Simulation summary

1. aluminum nitride, complex formed by a N self-interstitial and Al-site Sc, charge +2, spin 1/2, about Cs symmetry, nucleus: N with 4 Al at 1.84 to 1.91 Å, 3.02 Å from the atom with the most spin, mean of 2 alike: DD-PBE0 on HSE06 geometries (remark: the sign means little, as η is near 1) CQ(¹⁴N) -0.20 MHz
2. gallium(III) nitride, Ga-site Pd, charge +1, spin 1, about C3v symmetry, nucleus: N with 4 Ga at 1.93 to 1.95 Å, 4.92 Å from the atom with the most spin, mean of 6 alike: r2SCAN on HSE06 geometries CQ(¹⁴N) 0.11 MHz, site spin magnetisation (Voronoi-cell integration) 0.024 electrons
3. h-boron nitride, complex formed by antisite B on the N sublattice and antisite B on the N sublattice, at the measured lattice, charge +1, spin 1/2, about Cs symmetry, nucleus: N with 3 B at 1.33 to 1.44 Å, 2.73 Å from the atom with the most spin: r2SCAN on HSE06 geometries CQ(¹⁴N) -1.17 MHz, site spin magnetisation (Voronoi-cell integration) 0.091 electrons
4. alpha-quartz SiO2 [P3221], N on O's site next to interstitial Li, charge -1, spin 1/2, about C1 symmetry, nucleus: N with 2 Si at 1.62 to 1.63 Å and 1 Li at 1.89 Å, part of the defect, 4.43 Å from the atom with the most spin: r2SCAN on HSE06 geometries (remark: this charge is never the stable one) CQ(¹⁴N) 1.18 MHz, site spin magnetisation (Voronoi-cell integration) 0.002 electrons
5. rutile SnO2 [P42/mnm], N on O's site next to Zn on Sn's site, charge 0, spin 1/2, about C1 symmetry, nucleus: N with 1 O at 1.34 Å and 2 Sn at 2.16 to 2.17 Å, part of the defect and with the most spin: PBEsol on HSE06 geometries (remark: the sign means little, as η is near 1) CQ(¹⁴N) 3.98 MHz
6. C [Fd-3m], Be on C's site next to N on C's site, charge +1, spin 1, about C3v symmetry, nucleus: N with 3 C at 1.51 Å and 1 Be at 1.59 Å, part of the defect, 2.75 Å from the atom with the most spin: r2SCAN on HSE06 geometries CQ(¹⁴N) -5.10 MHz, site spin magnetisation (Voronoi-cell integration) 0.008 electrons
7. zinc(II) oxide, complex formed by O-site N and Zn-site Ag, charge +1, spin 1/2, about Cs symmetry, nucleus: N with 1 O at 1.27 Å, 1 Zn at 1.99 Å and 1 Ag at 2.12 Å, part of the defect and with the most spin: r2SCAN on HSE06 geometries (remark: this charge is never the stable one; the ground state is unsure) CQ(¹⁴N) 2.38 MHz, site spin magnetisation (Voronoi-cell integration) 0.831 electrons
8. α-aluminum oxide, complex formed by O-site N and Al-site Hf, charge +1, spin 1/2, about C1 symmetry, nucleus: N with 3 Al at 1.91 to 2.06 Å and 1 Hf at 2.16 Å, part of the defect and with the most spin: r2SCAN on HSE06 geometries CQ(¹⁴N) 5.82 MHz, site spin magnetisation (Voronoi-cell integration) 0.794 electrons
9. cubic Y2O3 [Ia-3], N on O's site next to N on O's site, charge +2, spin 1, about C2 symmetry, nucleus: N with 1 N at 1.27 Å and 3 Y at 2.36 to 2.58 Å, part of the defect and with the most spin, mean of 2 alike: r2SCAN on HSE06 geometries CQ(¹⁴N) 0.90 MHz, site spin magnetisation (Voronoi-cell integration) 0.847 electrons
10. beta-silicon nitride [P63/m, hexagonal], interstitial Ag, charge 0, spin 1/2, about C3h symmetry, nucleus: N with 3 Si at 1.73 to 1.74 Å, 5.42 Å from the atom with the most spin, mean of 6 alike: r2SCAN on HSE06 geometries CQ(¹⁴N) -2.31 MHz, site spin magnetisation (Voronoi-cell integration) 0.003 electrons
11. sinoite (disilicon dinitride oxide), Si-site Co, charge +1, spin 3, about C1 symmetry, nucleus: N with 2 Si at 1.75 to 1.76 Å and 1 Co at 1.91 Å, 1.91 Å from the atom with the most spin: r2SCAN on HSE06 geometries CQ(¹⁴N) 1.90 MHz, site spin magnetisation (Voronoi-cell integration) 0.691 electrons
12. silicon, complex formed by interstitial N and a substitutional Bi dopant, charge +1, spin 1/2, about Cs symmetry, nucleus: N with 3 Si at 1.73 to 1.76 Å, part of the defect, 1.73 Å from the atom with the most spin: PBEsol on HSE06 geometries (remark: sensitive to the k-mesh) CQ(¹⁴N) -2.12 MHz, site spin magnetisation (Voronoi-cell integration) 0.018 electrons
13. β-gallium(III) oxide [C2/m, monoclinic], complex formed by O-site N and Ga-site Li, charge +2, spin 1/2, on the Ga site with 4 O at a mean 1.84 Å and the O site with 3 Ga at a mean 1.87 Å, about C1 symmetry, nucleus: N with 2 O at 1.33 to 1.34 Å, 1 Ga at 2.06 Å and 1 Li at 2.15 Å, part of the defect and with the most spin: r2SCAN on HSE06 geometries CQ(¹⁴N) 4.49 MHz, site spin magnetisation (Voronoi-cell integration) 0.548 electrons
14. 3C-SiC [F-43m], C on Si's site next to N on C's site, 3C polytype, charge 0, spin 1/2, about C3v symmetry, nucleus: N with 3 Si at 1.77 Å, part of the defect, 2.72 Å from the atom with the most spin: r2SCAN on HSE06 geometries CQ(¹⁴N) -2.46 MHz, site spin magnetisation (Voronoi-cell integration) 0.015 electrons